First-principles data

intermetallic LiPtSn [F-43m, no. 216] by DFT-PBEsol -> D(E) averaged from about 0.4 eV below to about 0.4 eV above EF 0.457 states/eV per atom
intermetallic Fe2CoPt3 [P4/mmm, no. 123], Ni substituting for Fe (Ni_{Fe}) (site 2 of 2), x_Ni = 25% by HSE12s -> D(E) averaged from about 0.4 eV below to about 0.4 eV above EF 0.341 states/eV per atom, electron spin polarization in an energy window around EF -37.20 %, net magnetic moment of the simulation cell (spin only) 17.83 μB, maximum spin magnetic moment on a single atom 3.563 μB
tin germanide (SnGe5) [P-3m1, no. 164], neutral vacancy on the Ge sublattice (V_{Ge}) (site 5 of 5), 36-atom simulation cell by DFT-PBEsol -> D(E) averaged from about 0.4 eV below to about 0.4 eV above EF 0.224 states/eV per atom
intermetallic Ni2InSn [Pmm2, no. 25], Ag substituting for Ni (Ag_{Ni}) (site 1 of 4), site fraction 1/12 by MGGAC (remark: doubtful: the average over energy may be far from the value at the Fermi level itself, and can even change the other way) -> D(E) averaged from about 0.4 eV below to about 0.4 eV above EF 0.473 states/eV per atom
intermetallic Mg2In5Bi [Pbam, no. 55] by HSEsol -> D(E) averaged from about 0.4 eV below to about 0.4 eV above EF 0.391 states/eV per atom
CaIrFeGe2 [I-4m2], Sc substituting for Ca, 1 in 5 by DFT-PBEsol (remark: doubtful) -> D(E) averaged from about 0.4 eV below to about 0.4 eV above EF 0.711 states/eV per atom, electron spin polarization in an energy window around EF -11.62 %, net magnetic moment of the simulation cell (spin only) 0.487 μB, maximum spin magnetic moment on a single atom 1.716 μB
manganese iron zinc nitride (MnFe2ZnN) [P4/mmm, no. 123] by OFR2 -> D(E) averaged from about 0.4 eV below to about 0.4 eV above EF 0.751 states/eV per atom, electron spin polarization in an energy window around EF -42.02 %, maximum spin magnetic moment on a single atom 3.208 μB
LaMn2GeSi [I4mm, no. 107], Re substituting for Mn (Re_{Mn}), site fraction 1/10 by DFT-HSE06 -> D(E) averaged from about 0.4 eV below to about 0.4 eV above EF 0.305 states/eV per atom, electron spin polarization in an energy window around EF -19.33 %, net magnetic moment of the simulation cell (spin only) 37.12 μB, maximum spin magnetic moment on a single atom 4.251 μB
intermetallic ScTiCu4Al2 [P4/mmm, no. 123] by DFT-PBEsol -> D(E) averaged from about 0.4 eV below to about 0.4 eV above EF 0.323 states/eV per atom
manganese titanium vanadium selenide (MnTiVSe4) [P1, no. 1], Zr substituting for Ti (Zr_{Ti}), site fraction 1/4 by DFT-PBEsol (remark: doubtful: it relaxed to a cell whose proportions differ from the given one's by over 8%) -> D(E) averaged from about 0.4 eV below to about 0.4 eV above EF 0.501 states/eV per atom, net magnetic moment of the simulation cell (spin only) 0.056 μB, maximum spin magnetic moment on a single atom 3.784 μB
ordered Ba0.5Ca0.5Au [Fm-3m, no. 225] by GAM -> D(E) averaged from about 0.4 eV below to about 0.4 eV above EF 0.636 states/eV per atom
niobium silicide (Nb5Si4) [P6_3/mcm, no. 193] by DFT-r2SCAN -> D(E) averaged from about 0.4 eV below to about 0.4 eV above EF 0.497 states/eV per atom